At the r²SCAN level, an In atom (bonded to 5 O; to 6 O without the defect; 2.99 Å from the defect) at interstitial H (charge -1; as a hydroxyl; nearest metals Zn at 2.3 Å, In at 2.5 Å, Zn at 2.5 Å, In at 2.7 Å and In at 3.0 Å) in amorphous In-Ga-Zn oxide (In:Ga:Zn = 3:1:1) (remark: not checked against measurements; a learned potential made the glass; metals trap two of the electrons, and in HSE06 such forms are almost never as stable as charge +1; without the cell's charged background, about 0.2 eV higher per unit of positive charge; with the core hole its sign may differ) shows an initial-state In 1s binding energy relative to the average for indium in the defect-free film of -0.07 eV and an In 1s binding energy shift in the initial-state approximation, relative to the same atom without the defect of -0.12 eV.